optB88-vdW//rev-vdW-DF2 predicts that Ru(acac)3* -> Ru(CH<sub>3</sub>C(O)CHC(CH<sub>2</sub>)O)(acac)2* + H* on Ru(10-15), acac precoverage 1.2 per nm² (1.69 nm² cell, acac: acetylacetonate) (remark: the same calculation in rev-vdW-DF2 missed its lab check on clean surfaces' barriers) has a barrier height from the adsorbed reactant to the transition state of 0.37 eV, an E<sub>TS</sub> relative to the gas-phase reactant of -4.19 eV and a ΔE<sub>TS</sub> relative to the clean surface (gas-phase reference for both) of 0.88 eV.
transition-state theory on RPBE with PBEsol's prefactor gives a lone Fe adatom on stepped Ti(0001) at the B step (triangular microfacet) (remark: the same calculation in r2SCAN+rVV10 missed its lab check on barriers; the adatom is metastable, as it's lower once it enters or rearranges the surface; functionals disagree on its spin; the prefactor is assumed, and may be tenfold off) an edge-diffusion jump rate per path along the base of the step at 25 °C of 4.7e+09 s⁻¹, an edge-diffusion jump rate per path along the base of the step at 100 °C of 1.7e+10 s⁻¹ and an edge-diffusion jump rate per path along the base of the step at 250 °C of 7.3e+10 s⁻¹.
HSE06 on r²SCAN+rVV10 geometries predicts that tetragonal (P42/nmc) ZrO2 with uncompensated vacancies on 1.56% of the O sites (clamped to the polar phase's (111) plane at 0% biaxial strain, in its own lowest orientation, Zr32O63 cell) (remark: the same calculation in r2SCAN+rVV10 missed its lab check) has a ΔE relative to the polar Pca2_1 film of 29.4 meV per formula unit.
PBEsol on HSE06 geometries predicts that a complex of a F atom occupying a C lattice site and a P atom occupying a C lattice site in 4H-CSi (4H polytype, charge +1, spin 1/2, on the quasi-cubic site of C and the quasi-cubic site of C, about C1 symmetry, nucleus: Si with 3 C at 1.86 to 1.88 Å, with the most spin) (remark: the isotropic part lacks core polarization) has an isotropic hyperfine constant a(²⁹Si) of -297 MHz and an axial spin-dipolar term b of the ²⁹Si A-tensor (A∥ = a<sub>iso</sub> + 2b) of -46.4 MHz.
DD-r²SCAN predicts that a complex of a substitutional C atom and Co at an interstitial site in c-Si (spin-polarized, total moment 2 μB at charge state +1 and 1 μB at charge state 0) (remark: the pair isn't bound at some charges; such values missed their lab check) has an energy released on relaxing charge state +1 from the equilibrium geometry of charge state 0 to its own of 0.27 eV, a HR factor, q = +1, starting at the q = 0 geometry of 12, an effective mode energy in charge state +1, one-dimensional +1/0 configuration coordinate of 22 meV, an energy released on relaxing charge state 0 from the equilibrium geometry of charge state +1 to its own of 0.37 eV, a HR factor, q = 0, starting at the q = +1 geometry of 15 and an effective mode energy in charge state 0, one-dimensional +1/0 configuration coordinate of 25 meV.
r2SCAN predicts that a K atom occupying a Si lattice site in NiSi<sub>2</sub> (Fm-3m) (chemical potentials bounded by the elemental phases or spontaneous vacancy formation, competing compounds not considered) (remark: not checked against measurements) has a heat of solution of bulk potassium at the Ni-rich limit of 4.26 eV and a heat of solution of bulk potassium at the Si-rich limit of 4.43 eV.
r²SCAN+rVV10//rev-vdW-DF2 predicts that the dissociation of adsorbed HCOOH into adsorbed CHOH and O on Ir(111) at an EtCp precoverage of 1.2 nm⁻² (supercell area of 1.61 nm²) (remark: the same calculation in rev-vdW-DF2 missed its lab check on clean surfaces' barriers; the clean surface's cell may differ in width) has a ΔE<sub>TS</sub> relative to the clean surface (gas-phase reference for both) of -0.07 eV.
r2SCAN predicts that an O atom (bonded to 1 In and 3 Zn; 3.49 Å from the defect) (the higher in shift of 2 such) at an O vacancy with one H 3.7 Å away (charge -1; as H on metal; the missing O was bonded to 2 In and 2 Zn; the metals nearest to the vacant site are Zn at 1.8 Å, In at 2.0 Å, Zn at 2.3 Å, In at 2.7 Å and In at 3.4 Å) in a-InGaZnO (In:Ga:Zn = 5:1:6) (remark: not checked against measurements; a learned potential made the glass; it may ionize in a larger cell; metals trap two of the electrons, and in HSE06 such forms are almost never as stable as charge +1; without the cell's charged background, about 0.2 eV higher per unit of positive charge; with the core hole its sign may differ) has an initial-state chemical shift of the O 1s binding energy from its mean in the defect-free film of -0.05 eV and an initial-state oxygen 1s core-electron binding energy minus that of the same atom without the defect of -0.11 eV.
r²SCAN+rVV10 predicts that the reaction Mg(OiPr)* + iPrOH(g) → Mg(OiPr)2* + H* (on O) at a top Mg atom (originally bonded to 5 O) on bare MgO(100) (1.41 nm² cell) (remark: not checked against measurements; a state may be metastable) has a ligand uptake energy (negative = exothermic) of -1.74 eV.
LAK on r²SCAN geometries gives F-doped cubic SrTiO<sub>3</sub> (Pm-3m) with 1.23% of the O sites substituted (6.2×10²⁰ cm⁻³) (periodic dopants in the neutral charge state, lattice vectors of the r2SCAN-relaxed undoped host, spin-orbit effects omitted) (remark: not checked against measurements; forms that distort the whole host were lower) an ε<sub>F</sub> − ε<sub>c</sub> for rigid undoped-host bands at matched electron concentration of 0.108 eV and a N(E<sub>F</sub>) of the undoped host with rigid bands filled to the same electron concentration of 9.5e+21 per eV per cm³.
r2SCAN gives gallium-doped ZrO<sub>2</sub> in the polar Pca2_1 phase, Ga on 6.25% of cation sites with compensating V_O on 1.56% of O sites (epitaxially strained to the (001) plane of the polar phase at -3% biaxial strain, in its own lowest-energy orientation, single Zr<sub>30</sub>Ga<sub>2</sub>O<sub>63</sub> SQS) (remark: not checked against measurements) a shortest pseudocubic lattice parameter of 4.910 Å, an intermediate pseudocubic lattice parameter of 5.122 Å and a largest of the three pseudocubic cell lengths of 5.336 Å.
PBE0-D3(BJ)//ωB97X-D3(BJ) predicts that the gas-phase dissociative ionization e⁻ + Si(NMe2)4 → Si(NMe2)3 + NMe2⁺ (rearranged) + 2 e⁻ (remark: not checked against measurements) has a thermochemical onset at 0 K of 9.87 eV.
PBEsol on HSE06 geometries gives Mn on Ga's site next to P on N's site in wurtzite GaN (P63mc) (charge +2, spin 1, about C3v symmetry) a total net spin on gallium atoms of 0.13 electrons, a total net spin on manganese atoms of 1.78 electrons, a total net spin on nitrogen atoms of 0.09 electrons and a total net spin on phosphorus atoms of -0.01 electrons.
r²SCAN+rVV10 predicts that SrO-terminated tetragonal SrTiO<sub>3</sub>(001), initially bare, with 7.4 O per nm² each replaced by 2 Cl (1.21 nm² supercell) (remark: a rebuilt layer, which a real surface needn't reach) has an initial mean Bader charge on lifted surface Sr with 5 bonds to added Cl of 1.61 e and an average Bader charge after modification on lifted surface Sr bonded to 5 added Cl of 1.64 e.
ωB97M-V//ωB97X-D3(BJ) predicts that the reactant complex of the gas-phase ligand exchange NiHCl + SiH4 → NiH2 + SiH3Cl (triplet) (remark: not checked against measurements) has a 298 K enthalpy referenced to the isolated reactants of -30.6 kJ mol⁻¹.
r2SCAN predicts that the 90 O atoms in a-InGaZnO (In:Ga:Zn = 1:1:2) (defect-free, melt-quenched sample 8) (remark: such values missed their lab check; a learned potential made the glass) has an avg. ¹⁷O QCC magnitude (C_Q, all sites) of 3.49 MHz, a magnitude of the ¹⁷O quadrupole coupling constant C_Q averaged over the 39 atoms with 3 metal nearest neighbors of 4.59 MHz and a magnitude of the ¹⁷O quadrupole coupling constant C_Q averaged over the 51 atoms with 4 metal nearest neighbors of 2.65 MHz.
ωB97X-D3(BJ) predicts that BBr<sub>3</sub> + Al(C<sub>2</sub>H<sub>5</sub>)<sub>3</sub> → BBr<sub>2</sub>CH<sub>2</sub>CH<sub>3</sub> + Al(C<sub>2</sub>H<sub>5</sub>)<sub>2</sub>Br (gas-phase ligand exchange) has a r_B–C (new bond in product 1) of 1.56 Å, a Mayer bond order (MBO) of the newly formed B–C bond in the first product of 1.17, a Hirshfeld atomic charge of boron in product 1 of 0.14 e, a r_Al–Br (new bond in product 2) of 2.27 Å, a Mayer bond order of the second product's new aluminum–bromine bond of 1.12 and a Hirshfeld partial charge q(Al) in the second product of 0.54 e.
DD-r²SCAN + one-dimensional multiphonon theory with HSE06 coupling gives Sb on Hf's site in HfZrO4 (Pc) (net spin 0 μB at charge -3 and 1 μB at charge -4, in a metastable form at charge -4) (remark: one charge is never the lowest (negative U); the same atoms are lower as another defect; from an extrapolated curve; the repulsion is overstated; such values missed their lab check badly, and real capture can be far faster) an electron capture cross-section σ<sub>n</sub> at 300 K via direct multiphonon emission, defect charge q = -3 before capture of 6.1e-23 cm².
dielectric-dependent range-separated hybrid r²SCAN gives an adatom of Pd on free-standing monolayer 1T-PtS2 (remark: such values missed their lab check) a transition level ε(+/0) measured from the VBM of 0.92 eV, a transition level ε(+/0) measured down from the CBM of 2.24 eV, a vacuum-aligned ε(+1/0) of -6.34 eV, a transition level ε(0/-) measured from the VBM of 2.75 eV, a transition level ε(0/-) measured down from the CBM of 0.41 eV and a vacuum-aligned ε(0/-1) of -4.51 eV.
LC-ωPBE-D3(BJ)/SMD//B3LYP-D4 gives the aqueous cleavage of the Si-N bond of Si(NH2)2F-N(SiH3)2 (a cluster model of silicon nitride) by water (helped by NH3) (3 further explicit waters, etchant at 1 mol/L, associative path) (remark: this method missed its lab check; probably overstates the barrier, as another protonated group would leave first; ωB97M-V's Si-N barriers are far below those from measured etch rates) a Gibbs free energy barrier at 25 °C (largest rise from the reactants or any preceding minimum) of 71.6 kJ mol⁻¹ and a base-10 logarithm of the per-bond Eyring rate in s⁻¹ at 25 °C and an etchant concentration of 1 mol L⁻¹ of 0.3.
r²SCAN on r²SCAN+rVV10 geometries gives one triplet O2 molecule in Nb<sub>2</sub>O<sub>5</sub> glass (at one cell's bottleneck, in a ring of 6 Nb and 6 O atoms, centred 2.33 Å from the nearest atom of the undisturbed glass, closest contact O to O 2.57 Å) (remark: not checked against measurements; a learned potential made the glass; bonds of the glass change; the search can miss sites where the gas takes an electron or reacts) an activation energy of permeability (peak of the lowest-barrier path across the glass, gas-phase reference) of 0.65 eV and a bottleneck energy of the easiest diffusion path through the glass, relative to the most stable site of 0.81 eV.
HSE06 gives a complex of an In atom occupying a Hf lattice site and a N atom occupying an O lattice site in baddeleyite-type HfO<sub>2</sub> (charge +1, spin 1/2, on the O site with 3 Hf at a mean 2.08 Å, about C1 symmetry, nucleus: Hf with 6 O at 2.05 to 2.24 Å and 1 N at 2.25 Å, 2.25 Å from the atom with the most spin) (remark: the isotropic part lacks core polarization) a ¹⁷⁷Hf A-tensor eigenvalue of smallest magnitude of -15.3 MHz, an intermediate-magnitude principal value of the ¹⁷⁷Hf hyperfine tensor of -15.9 MHz and a largest-magnitude principal value of the ¹⁷⁷Hf hyperfine tensor of -18.1 MHz.
ωB97M-V/C-PCM//B3LYP-D4 gives the aqueous cleavage of the Si-N bond of Si(NHSiH3)2(NH2)-NH2 (a cluster model of silicon nitride) by HO2⁻ (keeping its O-O bond) (3 further explicit waters, etchant at 1 mol/L, associative path) (remark: this method missed its lab check; the change with temperature is unreliable; ωB97M-V's Si-N barriers are far below those from measured etch rates) a base-10 logarithm of the per-bond Eyring rate in s⁻¹ at 80 °C and an etchant concentration of 1 mol L⁻¹ of 5.0.
optB88-vdW//rev-vdW-DF2 gives the reaction AlHCl2* → AlHCl* + Cl* on Al/Cu-terminated η2-CuAl(001) (axes b < c < a) (remark: the same calculation in rev-vdW-DF2 missed its lab check) a barrier height from the adsorbed reactant to the transition state of 0.36 eV and an E<sub>TS</sub> relative to the gas-phase reactant of -1.79 eV.
r²SCAN+rVV10 predicts that the band of the bend of OH bonded to Si (mixed with the Si-O stretch of OH bonded to Si; motion of the slab's own bonds; the 2nd highest in wavenumber of 3 such; one mode per cell) at the reacting site before the step B-O-H* + HfCl4 → B-O-HfCl3* + HCl (earlier: BCl3 binds at O-H and loses Cl as HCl, then H2O replaces the grafted group's Cl with OH, releasing HCl (twice)) on α-cristobalite SiO2(101) with 4.9 single silanols per nm² (1.6 nm² cell) has a weight of the assigned motion in the band of 41 %.
HSE06 ΔSCF on r²SCAN geometries predicts that an O atom (of a hydroxyl; neighbours Zn at 1.99 Å (which has 4 O), In at 2.17 Å (6 O), Ga at 2.27 Å (5 O); H at 0.982 Å; 0.98 Å from the defect) at interstitial H (charge +1; as a hydroxyl; nearest metals Zn at 2.3 Å, Ga at 2.6 Å, Ga at 2.7 Å, In at 2.9 Å and Zn at 2.9 Å) in a-InGaZnO (In:Ga:Zn = 1:1:4) (remark: a learned potential made the glass; without the cell's charged background, about 0.2 eV higher per unit of positive charge) has a ΔBE(O 1s) relative to the O mean in the defect-free film of 1.11 eV.
LAK ΔSCF on r²SCAN geometries gives an In atom (neighbours O at 2.02, 2.02, 2.13 and 2.17 Å; nearest metal Zn at 3.23 Å; 2.23 Å from the defect) at an O vacancy (charge +2; the missing O was bonded to 2 In and 2 Zn; nearest metals Zn at 2.1 Å, In at 2.2 Å, In at 2.4 Å, Zn at 3.1 Å and In at 3.8 Å) in amorphous In-Ga-Zn oxide (In:Ga:Zn = 3:1:1) (remark: not checked against measurements; a learned potential made the glass; without the cell's charged background, about 0.2 eV higher per unit of positive charge) a ΔBE(In 3d) relative to the In mean in the defect-free film of 0.79 eV.
r²SCAN+rVV10 gives initially bare Ag(111), after adsorbing 13.9 Br per nm² (0.86 nm² cell) (remark: a rebuilt layer, which a real surface needn't reach) a mean Bader charge of added Br bonded to 3 Ag of -0.45 e and an average Br–Ag bond length of added Br bonded to 3 Ag of 2.669 Å.
r2SCAN gives strontium-doped monoclinic HfO<sub>2</sub>, S.G. P21/c, 3.12% cation-site doping, O-site vacancies 1.56% compensating and 1.56% uncompensated (zero stress, one Hf<sub>31</sub>SrO<sub>62</sub> special quasirandom structure (SQS)) (remark: not checked against measurements) a calculated VBM–CBM gap (counting any defect levels) of 1.4 eV.
DD-RSH-CAM gives Re on Ga's site in luzonite Ga3AlAs4 (P-43m) (an ordered alloy) a zero-phonon line energy E<sub>ZPL</sub> for capture of an electron by the defect with charge +1 of 1.44 eV, an E<sub>rel</sub> (e⁻ capture at q = +1) of 0.07 eV, a free-to-bound emission peak (radiative electron capture, initial q = +1) of 1.37 eV and an emission linewidth at 300 K for electron capture by the +1 charge state of 0.14 eV.
LAK with a full core hole on r²SCAN geometries gives an O atom (neighbours Ga at 1.84 Å (which has 4 O), Zn at 2.01 Å (3 O), Zn at 2.07 Å (4 O), In at 2.23 Å (6 O); 2.29 Å from the defect) at an O vacancy (charge +2; the missing O was bonded to 1 Ga and 2 Zn; nearest metals Zn at 2.0 Å, Ga at 2.4 Å, Zn at 2.7 Å, Zn at 2.8 Å and Ga at 3.3 Å) in a-InGaZnO (In:Ga:Zn = 2:1:3) (broadened by 1 eV, energy scale aligned to the experimental peak of ZnO) (remark: not checked against measurements; a learned potential made the glass; includes a lasting rearrangement of the glass) an O K-edge absorption cross section at the 1st of 3 peaks of 0.94 Mb, a X-ray absorption cross-section σ at the 2nd of 3 O K-edge peaks of 1.05 Mb and an O K-edge absorption cross section at the 3rd of 3 peaks of 0.37 Mb.
HSE06-D3(BJ)//r²SCAN+rVV10 gives the etch step (*N)2SiF2 + HF(g) → (*N)SiF3 + *NH (HF breaking the Si-N back bond; once the site has reacted with 1 HF) on Si<sub>3</sub>N<sub>4</sub> (amorphous, surface NH<sub>2</sub>: 4.3 nm⁻², surface NH: 4.3 nm⁻²) (at the Si atom initially bonded to two F (1.59, 1.61 Å) and two N (1.73, 1.75 Å), 1.73 Å bond cleaved, 1.16 nm² surface cell) (remark: not checked against measurements; a proton is already shared or passed in the adsorbed state; one patch of a glass that a learned potential made; one site of one small amorphous model; the surface is metastable, as it has a lower form) an E<sub>ads</sub> = E(surface + reactant) − E(surface) − E(reactant) of -0.66 eV.